Computed values

When an O atom (neighbours Ga at 2.11 Å (which has 5 O), In at 2.16 Å (5 O), In at 2.18 Å (5 O), In at 2.20 Å (6 O); 3.09 Å from the defect) at an O vacancy (charge +2; the missing O was bonded to 1 Ga and 2 Zn; nearest metals Zn at 2.1 Å, Ga at 2.1 Å, Zn at 2.9 Å, In at 2.9 Å and Ga at 3.1 Å) in amorphous InGaZnO₄ quenched at 3 K/ps (1 eV broadening, energy scale calibrated to ZnO's measured peak) is calculated with r2SCAN with a full core hole (remark: such values missed their lab check; a learned potential made the glass; includes a lasting rearrangement of the glass), the oxygen K-edge photoabsorption onset (defined by σ reaching 0.25 Mb) is 531.61 eV, the normalized first moment of the O K-edge XAS spectrum over 528–548 eV is 538.47 eV, the O K-edge XAS peak position (1st of 3 peaks) is 533.3 eV, the hν at the 2nd of 3 O K-edge absorption maxima is 539.4 eV and the O K-edge absorption peak energy (3rd of 3 peaks) is 547.1 eV.
When an O atom (neighbours Ga at 1.82 Å (which has 4 O), Zn at 1.92 Å (4 O), In at 2.06 Å (5 O)) in amorphous In-Ga-Zn oxide (In:Ga:Zn = 2:1:1) (defect-free, quenched sample 7, 1 eV broadening, energy scale calibrated to ZnO's measured peak) is calculated with LAK with a full core hole on r2SCAN geometries (remark: such values missed their lab check; a learned potential made the glass), the oxygen K-edge photoabsorption onset (defined by σ reaching 0.25 Mb) is 532.23 eV, the normalized first moment of the O K-edge XAS spectrum over 528–548 eV is 538.61 eV, the O K-edge XAS peak position (1st of 4 peaks) is 534.4 eV, the hν at the 2nd of 4 O K-edge absorption maxima is 536.4 eV, the O K-edge absorption peak energy (3rd of 4 peaks) is 539.5 eV and the E_peak (O K-edge XAS, peak 4 of 4) is 544.2 eV.
When an O atom (of a hydroxyl; neighbours Ga at 1.91 Å (which has 4 O), Zn at 2.02 Å (4 O), In at 2.53 Å (5 O); H at 0.975 Å; 0.98 Å from the defect) at interstitial H (charge +1; as a hydroxyl; nearest metals Ga at 2.4 Å, Zn at 2.5 Å, Ga at 2.9 Å, In at 3.0 Å and In at 3.0 Å) in amorphous In-Ga-Zn oxide (In:Ga:Zn = 1:3:2) (1 eV broadening, energy scale calibrated to ZnO's measured peak) is calculated with r2SCAN with half a core hole (remark: such values missed their lab check; a learned potential made the glass), the oxygen K-edge photoabsorption onset (defined by σ reaching 0.25 Mb) is 534.34 eV, the normalized first moment of the O K-edge XAS spectrum over 528–548 eV is 540.08 eV and the energy of the sole O K-edge XANES peak is 539.2 eV.
When an O atom (neighbours Ga at 1.86 Å (which has 5 O), Ga at 1.87 Å (4 O), In at 2.22 Å (6 O)) in a-In-Ga-O (cation ratio In:Ga = 1:5) (defect-free, quenched sample 6, 1 eV broadening, energy scale calibrated to ZnO's measured peak) is calculated with r2SCAN with half a core hole (remark: such values missed their lab check; a learned potential made the glass), the oxygen K-edge photoabsorption onset (defined by σ reaching 0.25 Mb) is 532.68 eV, the normalized first moment of the O K-edge XAS spectrum over 528–548 eV is 539.08 eV, the O K-edge XAS peak position (1st of 4 peaks) is 535.0 eV, the hν at the 2nd of 4 O K-edge absorption maxima is 538.6 eV, the O K-edge absorption peak energy (3rd of 4 peaks) is 544.9 eV and the E_peak (O K-edge XAS, peak 4 of 4) is 547.0 eV.
When an O atom (neighbours Ga at 1.92 Å (which has 4 O), Ga at 1.96 Å (4 O), Ga at 1.97 Å (4 O), In at 2.45 Å (6 O); 2.22 Å from the defect) at an O vacancy (charge +2; the missing O was bonded to 1 In and 2 Ga; nearest metals Ga at 1.9 Å, Ga at 2.1 Å, In at 2.1 Å, In at 3.3 Å and Ga at 3.5 Å) in amorphous 3:2:1 indium-gallium-zinc oxide (1 eV broadening, energy scale calibrated to ZnO's measured peak) is calculated with LAK with a full core hole on r2SCAN geometries (remark: such values missed their lab check; a learned potential made the glass; includes a lasting rearrangement of the glass), the oxygen K-edge photoabsorption onset (defined by σ reaching 0.25 Mb) is 532.60 eV, the normalized first moment of the O K-edge XAS spectrum over 528–548 eV is 538.60 eV, the O K-edge XAS peak position (1st of 4 peaks) is 534.5 eV, the hν at the 2nd of 4 O K-edge absorption maxima is 536.9 eV, the O K-edge absorption peak energy (3rd of 4 peaks) is 543.0 eV and the E_peak (O K-edge XAS, peak 4 of 4) is 545.8 eV.
We ran LAK with a full core hole on r2SCAN geometries on an O atom (neighbours Zn at 2.02 Å (which has 4 O), Zn at 2.06 Å (4 O), Zn at 2.08 Å (4 O), In at 2.13 Å (5 O); 2.32 Å from the defect) at an O vacancy (charge +2; the missing O was bonded to 3 In and 2 Zn; nearest metals Zn at 2.2 Å, In at 2.4 Å, In at 2.4 Å, Zn at 2.4 Å and In at 2.6 Å) in a-In-Zn-O (cation ratio In:Zn = 1:2) (1 eV broadening, energy scale calibrated to ZnO's measured peak) (remark: such values missed their lab check; a learned potential made the glass) and found that its oxygen K-edge photoabsorption onset (defined by σ reaching 0.25 Mb) is 531.61 eV, its normalized first moment of the O K-edge XAS spectrum over 528–548 eV is 538.46 eV, its O K-edge XAS peak position (1st of 2 peaks) is 533.7 eV and its hν at the 2nd of 2 O K-edge absorption maxima is 544.7 eV.
We ran r2SCAN with half a core hole on an O atom (neighbours Ga at 2.01 Å (which has 6 O), In at 2.14 Å (5 O), In at 2.19 Å (6 O)) in amorphous 4:1:1 indium-gallium-zinc oxide (defect-free, quenched sample 5, rearranged to a lower form, 1 eV broadening, energy scale calibrated to ZnO's measured peak) (remark: such values missed their lab check; a learned potential made the glass) and found that its oxygen K-edge photoabsorption onset (defined by σ reaching 0.25 Mb) is 530.71 eV, its normalized first moment of the O K-edge XAS spectrum over 528–548 eV is 538.29 eV, its O K-edge XAS peak position (1st of 4 peaks) is 532.8 eV, its hν at the 2nd of 4 O K-edge absorption maxima is 535.9 eV, its O K-edge absorption peak energy (3rd of 4 peaks) is 539.8 eV and its E_peak (O K-edge XAS, peak 4 of 4) is 546.0 eV.
When an O atom (neighbours Zn at 1.88 Å (which has 3 O), Zn at 1.93 Å (5 O), Zn at 1.94 Å (4 O); 3.32 Å from the defect) at an O vacancy (charge 0; the missing O was bonded to 2 In and 2 Zn; nearest metals Zn at 1.7 Å, In at 2.0 Å, In at 2.1 Å, Zn at 2.4 Å and In at 3.2 Å) in amorphous 1:1:2 indium-gallium-zinc oxide (1 eV broadening, energy scale calibrated to ZnO's measured peak) is calculated with r2SCAN with half a core hole (remark: such values missed their lab check; a learned potential made the glass), the oxygen K-edge photoabsorption onset (defined by σ reaching 0.25 Mb) is 531.61 eV, the normalized first moment of the O K-edge XAS spectrum over 528–548 eV is 538.71 eV, the O K-edge XAS peak position (1st of 3 peaks) is 535.0 eV, the hν at the 2nd of 3 O K-edge absorption maxima is 537.3 eV and the O K-edge absorption peak energy (3rd of 3 peaks) is 542.5 eV.